- triclinic CuMoO4 (cupric molybdate) [P-1]: DFT (r2SCAN) elastic constant C45 4.0 GPa, elastic constant C46 2.7 GPa, elastic constant C56 8.5 GPa
- tetragonal CaZrO3 (calcium zirconium trioxide) [P4mm]: DFT (r2SCAN) bulk-to-shear modulus ratio 5.19, longitudinal sound velocity 6.04 km s⁻¹, shear sound velocity 2.36 km s⁻¹, Debye-averaged speed of sound 2.68 km s⁻¹, Debye temperature T_D 330 K, lower limit of lattice thermal conductivity 1.0 W/m-K
- monoclinic Ag2Ba2Se5U [C2/m]: r²SCAN+rVV10 volume 28.1 Å³ per atom
- cubic CuF6InTl2 [Fm-3m]: DFT (r2SCAN) volume 15.7 Å³ per atom
- trigonal Au3Mg2Sc [P-3m1]: DFT (r2SCAN) ρλ figure of merit along the worst transport axis 12.4 ×10⁻¹⁶ Ω m²
- orthorhombic B4CeCr [Pbam]: DFT (r2SCAN) density of states at the Fermi level 0.62 per eV per atom
- triclinic C11H14N4O2 [P1]: r²SCAN+rVV10 average net Bader charge per C atom 0.33 e, average net Bader charge per H atom 0.13 e, average net Bader charge per O atom -1.09 e, average net Bader charge per N atom -0.81 e
- rhombohedral PtRh3Y2 [R-3m]: DFT (r2SCAN) formation energy from the elements -0.89 eV/atom
- orthorhombic B7NiTa3 [Cmcm]: DFT (r2SCAN) nickel electric field gradient (V_zz) -1.45 ×10²¹ V/m², Ni quadrupolar asymmetry parameter η_Q 0.39, absolute value of eQV_zz/h at the nickel nucleus 5.67 MHz, max. NQR freq. (Ni) 2.91 MHz
- Sc4Pd3Al [P4/mmm]: DFT (r2SCAN) ħω_p 5.07 eV, √⟨v_F²⟩ 5.54 ×10⁵ m/s, interconnect figure of merit ρλ 11.3 ×10⁻¹⁶ Ω m², lowest free-carrier plasma energy 4.35 eV, ω_p,max 5.39 eV, product of bulk resistivity and mean free path (ρ_0λ) along the optimal axis 10.2 ×10⁻¹⁶ Ω m²
- monoclinic Ca2HfP4Ti [P2/m]: DFT (r2SCAN) mean Bader atomic volume of calcium 13.1 Å3, mean Bader atomic volume of hafnium 13.2 Å3, mean Bader atomic volume of titanium 10.2 Å3, mean Bader atomic volume of phosphorus 27.9 Å3
- tetragonal MnRh4Sc3 [P4/mmm]: DFT (r2SCAN) magnetic moment 0.58 μB per atom